Computed values

HSE06 predicts that a complex of a Li substitutional on Mg and a Ga substitutional on Mg in rock-salt MgO (charge -1, spin 1/2, about C2v symmetry, nucleus: O with 1 Ga at 2.03 Å, 4 Mg at 2.07 to 2.10 Å and 1 Li at 2.21 Å, 2.03 Å from the atom with the most spin, mean of 2 alike) (remark: this charge is never the stable one) has a site-projected net spin of p character (PAW sphere) of 0.046 electrons.
HSE06 gives a complex of interstitial O and a Ga substitutional on Al in α-Al2O3 in #167 (charge -1, spin 1/2, about C1 symmetry, nucleus: O with 4 Al at 1.83 to 1.99 Å, 2.18 Å from the atom with the most spin) (remark: this charge is never the stable one) a site-projected net spin of p character (PAW sphere) of 0.032 electrons.
HSE06 gives a complex of a Mg substitutional on Al and a Mg substitutional on Al in wurtzite AlN in #186 (charge 0, spin 1, about Cs symmetry, nucleus: N with 2 Al at 1.87 Å and 2 Mg at 2.02 to 2.19 Å, with the most spin) a site-projected net spin of p character (PAW sphere) of 0.461 electrons.
HSE06 predicts that P on N's site next to interstitial Be in wurtzite GaN in P63mc (charge +1, spin 1/2, about Cs symmetry, nucleus: N with 4 Ga at 1.93 to 1.95 Å, 2.89 Å from the atom with the most spin) (remark: this charge is never the stable one) has a site-projected net spin of p character (PAW sphere) of 0.040 electrons.
HSE06 gives Y on Hf's site next to a vacancy of O in HfZrO4 in Pc (polar orthorhombic phase, Hf and Zr in alternate (001) planes, charge 0, spin 1/2, on the O site with 2 Hf and 1 Zr at a mean 2.11 Å, about C1 symmetry, nucleus: O with 1 Hf at 2.00 Å, 1 Zr at 2.12 Å and 1 Y at 2.24 Å, 3.17 Å from the atom with the most spin) a site-projected net spin of p character (PAW sphere) of 0.008 electrons.
HSE06 gives a complex of a Sc substitutional on Hf and an Al substitutional on Hf in polar orthorhombic HfO2 in #29 (charge -1, spin 1/2, about C1 symmetry, nucleus: O with 1 Al at 1.99 Å and 2 Hf at 2.05 to 2.17 Å, 2.32 Å from the atom with the most spin) (remark: this charge is never the stable one; the electron may be partly the host's own) a site-projected net spin of p character (PAW sphere) of 0.164 electrons.
HSE06 gives a complex of an Y substitutional on Zr and a F substitutional on O in baddeleyite (ZrO2) (charge +1, spin 1/2, on the O site with 3 Zr at a mean 2.09 Å, about C1 symmetry, nucleus: O with 3 Zr at 2.07 to 2.18 Å, 2.59 Å from the atom with the most spin) a site-projected net spin of p character (PAW sphere) of 0.102 electrons.
HSE06 predicts that an Y substitutional on Ge in α-quartz GeO2 (charge +2, spin 3/2, about C1 symmetry, nucleus: O with 2 Ge at 1.75 Å, 5.13 Å from the atom with the most spin) (remark: a lower, rearranged state exists; a state with opposed spins is lower; the ground state is unsure) has a site-projected net spin of p character (PAW sphere) of 0.036 electrons.
HSE06 gives a complex of an In-site vacancy and a Hf substitutional on In in bixbyite In2O3 in #206 (charge -1, spin 1/2, on the In site with 6 O at a mean 2.18 Å and the In site with 6 O at a mean 2.19 Å, about C1 symmetry, nucleus: O with 3 In at 2.16 to 2.30 Å, with the most spin) (remark: this charge is never the stable one) a site-projected net spin of p character (PAW sphere) of 0.704 electrons.
HSE06 gives In on Ga's site next to interstitial O in β-Ga2O3 in C2/m (charge -1, spin 1/2, on the Ga site with 6 O at a mean 2.00 Å, about C1 symmetry, nucleus: O with 2 Ga at 1.85 to 1.86 Å and 1 In at 2.11 Å, 2.16 Å from the atom with the most spin) (remark: this charge is never the stable one) a site-projected net spin of p character (PAW sphere) of 0.172 electrons.
HSE06 gives a complex of a H interstitial defect and a H interstitial defect in bixbyite Y2O3 (charge -1, spin 1/2, about C3 symmetry, nucleus: O with 4 Y at 2.26 to 2.35 Å and 1 H at 2.40 Å, 2.4 Å from the atom with the most spin, mean of 3 alike) (remark: this charge is never the stable one) a site-projected net spin of p character (PAW sphere) of 0.068 electrons.
HSE06 gives a complex of a Ti substitutional on Si and antisite Si on the N sublattice in beta-Si3N4 (charge +2, spin 3/2, on the N site with 3 Si at a mean 1.74 Å, about Cs symmetry, nucleus: N with 3 Si at 1.74 to 1.76 Å and 1 Ti at 2.75 Å, 2.75 Å from the atom with the most spin, mean of 2 alike) (remark: the ground state is unsure) a site-projected net spin of p character (PAW sphere) of 0.016 electrons.